Calculated properties

[r²SCAN] iron zinc lead oxide (FeZnPb2O6) (space group R3), +3% axial strain in the [0001] direction (remark: doubtful): energy relative to the unstrained structure = 41.13 meV per atom
[PET-OMat-S (machine-learned potential)] intermetallic La3Fe2Co6Ni (space group R-3m): lowest zone-center optical phonon frequency (negative if imaginary) = 52.70 cm^-1
[r²SCAN] intermetallic FeCo3Ni3 (space group R3m): net spin moment = 1.47 μ_B/atom
[WC] yttrium manganese copper phosphide (YMnCuP2) (space group I-4m2) (remark: not the ground state): cell volume per atom = 14.5 Å³ per atom
[r²SCAN] intermetallic FePt2Ni (space group P4/mmm), +0.75% equibiaxial strain in (001): relative change in the (001) interplanar spacing = -0.874 %
[GGA-PBEsol] rhombohedral LaGaO3 (space group R-3c), +3.6% shear strain between [0001] and [1-100]: calculated bandgap energy = 3.51 eV; vs measured: unstrained LaGaO3 (orthorhombic perovskite, Pnma): band gap = 4.4 eV
[GGA-PBEsol] VFe8 (space group I4/mmm), +0.75% biaxial strain in the (001) plane (remark: doubtful): calculated bandgap energy = 0.00 eV
[WC] GdSH (space group P4/nmm), at 2 GPa: net spin moment = 2.33 μ_B/atom
[PBEsol+D3(BJ)] CaS2C2O6Br6 (space group R-3): calculated Eg (direct) = 3.150 eV
[GGA-PBEsol] intermetallic WPt3 (space group Pm-3n): D(E) averaged from about 0.2 eV below to about 0.2 eV above EF = 0.317 states/eV per atom
[HSE06+D3] Al2Se5 (space group C2/m): cell volume per atom = 25.7 Å³ per atom
[HSEsol] calcium gallium telluride (CaGa2Te4) (space group P-42m): calculated bandgap energy = 1.16 eV